Calculated properties

Calculations on the etch step (*Si)2(*SiH)SnF + HF(g) → (*Si)2SnF2 + *SiH2 (HF breaking the Sn-Si dimer bond; Sn in place of the reacting Si atom) on Si(100)-(2×1), with one H on each dimer atom (1.18 nm² cell) with r²SCAN+rVV10 (remark: its k-points omit Γ, so the gap may be too wide) yield a calculated HOMO–LUMO gap of the thin slab before the step, including surface states of 1.62 eV, a calculated thin-slab bandgap (transition state, surface states included) of 1.64 eV and a calculated band gap of the thin slab with adsorbed products, including surface states of 1.66 eV.
With HSE06-D3(BJ)//r²SCAN+rVV10, we obtain for the reaction Ca(hfac)* + F* + Hhfac(g) → Ca(hfac)2* + HF(g) at a top Ca atom (originally bonded to 7 F) on CaF$_2$(111) surface (periodic surface cell, 1.52 nm² in area) (remark: not checked against measurements) a reaction energy of the ligand's uptake of -0.06 eV.
With r²SCAN + Boltzmann transport with a constant relaxation time, we obtain for Ga (Cmcm) (r2SCAN structure, axes a < c < b) (remark: this method missed its lab check on Hall coefficients for a constant mean free path; the lattice has imaginary phonons at 295 K in one or more functionals; the mean Hall coefficient's sign depends on the scattering that is assumed) an ordinary Hall coefficient R$_0$ at 295 K in a weak field parallel to a (negative for electron-like carriers) of 0.055 ×10⁻¹⁰ m³/C, a weak-field ordinary Hall coefficient at 295 K with the magnetic field along the b axis of 0.265 ×10⁻¹⁰ m³/C, a R$_H$ (ordinary, B → 0, B ∥ c, T = 295 K, negative if electron-like) of 0.077 ×10⁻¹⁰ m³/C and an ordinary Hall coefficient R$_0$ in the weak-field limit at 295 K, averaged over directions (negative for electron-like carriers) of 0.132 ×10⁻¹⁰ m³/C.
With HSE06+D3(BJ)//r²SCAN+rVV10, we obtain for a 4-atom Cu cluster on α-cristobalite SiO2(101) with 4.9 Si-CH3 per nm² (unreacted with the surface) (remark: the same calculation in r2SCAN+rVV10 missed its lab check; the flat form isn't level) an energy of the heaped or upright form less the flat-lying form of -0.22 eV.
With DFT (LDA), we obtain for wurtzite GaN with Si on 18.8% of the cation sites and compensating vacancies on 6.25% of the cation sites (stress-free, one quasi-random Ga36Si9N48 cell) (remark: not checked against measurements) a low-frequency dielectric constant for E ⊥ c, clamped cell of 9.63 and a static dielectric constant along c at fixed strain of 10.71.
With r²SCAN on r²SCAN+rVV10 geometries, we obtain for one Cl2 molecule in amorphous silicon oxycarbide with 9% C and no H (modelled as Si42C10O64) (at one cell's bottleneck, in a ring of 10 Si, 1 C and 9 O atoms, centred 2.39 Å from the nearest atom of the undisturbed glass, closest contact Cl to O 2.62 Å) (remark: not checked against measurements; the glass is a bond-switching model; for the intact gas, which may also react with the glass) an overall permeation barrier along the optimal minimum-energy path (MEP) through the glass, referenced to the isolated gas species of 1.40 eV and a diffusion barrier (highest point on the lowest-barrier path through the glass, relative to the lowest-energy site) of 1.63 eV.
With CCSD(T)//ωB97X-D3(BJ), we obtain for the gas-phase dissociative electron attachment e⁻ + AlH2(NEtMe) → AlH(NEtMe)⁻ + H (remark: not checked against measurements) a thermodynamic threshold energy at 0 K of 2.53 eV.
With CCSD(T)//ωB97X-D3(BJ), we obtain for the gas-phase dissociative ionization e⁻ + GaMeBr → GaMe⁺ + Br + 2 e⁻ (remark: not checked against measurements) a thermodynamic threshold energy at 0 K of 10.17 eV.
Calculations on initially bare bixbyite Y2O3(111), after adsorbing 3.1 HF per nm² (1.94 nm² cell) with r²SCAN+rVV10 (remark: from a provisional projection) yield a F-Y ICOHP (avg.), added F attached to 2 Y of -2.92 eV and an ICOBI bond index of the F–Y bonds, averaged over added F with Y coordination number 2 of 0.32.
Calculations on platinum atoms randomly occupying silicon lattice sites in PtSi (Pnma) (c = 3.0/100 per lattice site, or 6% relative to Si sites only) with DFT (PBEsol) (remark: the perfect host distorts too; part may come from the host's own distortion) yield a r.m.s. atomic displacement √⟨u²⟩ relative to the lattice sites of 0.14 Å and a largest principal strain against the perfect crystal at equal volume (in any cell, uncertain by up to 2 points) of 2.5 %.
Calculations on wurtzite AlN with In on 16.7% of the cation sites, with the dopants confined to every second basal plane (stress-free, Al40In8N48 cell) with DFT (LDA) (remark: not checked against measurements) yield a lattice constant a of 3.153 Å and a lattice constant c of 5.084 Å.
Calculations on the reaction Ru(CH3)Cp(CO)2* + O* → Ru(cyclo[CCHCHCHCH])(CH3)(CO)2* + OH* on Ru(0001) with r²SCAN+rVV10//rev-vdW-DF2 (remark: this method puts whole depositions too far uphill) yield an energy of reaction with all species adsorbed separately of -0.79 eV.